Calculated properties

| Crystal | Case | Method | Remark | Result |
|---|---|---|---|---|
| SiCl3OCH3* → SiCl2OCH3* + Cl* on the Si-terminated TaSi2(10-12) surface | - | rev-vdW-DF2 | not checked against measurements | ΔEr (each adsorbed species calculated separately) -1.33 eV |
| second intermediate in the aqueous cleavage of the Si-N bond of Si(NH2)2(OH)-NHSiH3 (a cluster model of silicon nitride) by two HF | 3 further explicit waters, etchant at 1 mol/L, its parts already together, associative path; at this point: adduct | B3LYP-D4/C-PCM | - | length of the Si–N bond to the leaving group 1.716 Å; Si-F bond length (entering group) 1.709 Å; angle of the new bond relative to the bond to the leaving group 92 deg |
| amorphous In-Ga-Zn-O (In:Ga:Zn = 3:1:2) | O atom (neighbours Ga at 1.82 Å (which has 4 O), In at 2.13 Å (5 O), In at 2.17 Å (6 O); 2.49 Å from the defect) at interstitial H (charge -1; as H on metal; nearest metals Ga at 1.7 Å, In at 1.9 Å, Zn at 2.2 Å, Ga at 3.0 Å and In at 3.4 Å) | LAK ΔSCF on r²SCAN geometries | not checked against measurements; a learned potential made the glass; the structure isn't a minimum in HSE06; usually not the lowest form at this charge; without the cell's charged background, about 0.2 eV higher per unit of positive charge | O 1s core-level binding energy shift relative to the O average in the defect-free film -0.51 eV |
| reaction RuF3* → RuF2* + F* on Ru/Si-terminated CsCl-type RuSi(110) | - | harmonic transition-state theory on rev-vdW-DF2 | this method missed its lab check on barriers | lg(k_fwd/s⁻¹) at 200 °C 10.5; lg(k_fwd/s⁻¹) at 300 °C 11.0; lg(k_fwd/s⁻¹) at 400 °C 11.3; log10(k_rev/s⁻¹) at 300 °C, per site at unit coverages 6.8 |